First-principles data

gaseous GeOF2, name: difluorooxogermanium / G0W0@ωB97X-D3(BJ)//ωB97X-D3(BJ) (remark: not checked against measurements) / binding energy of occupied level 6 (counted from the highest, with levels of like energy grouped): 20.2 eV / binding energy of occupied level 7 (counted from the highest, with levels of like energy grouped): 29.4 eV / binding energy of occupied level 8 (counted from the highest, with levels of like energy grouped): 38.0 eV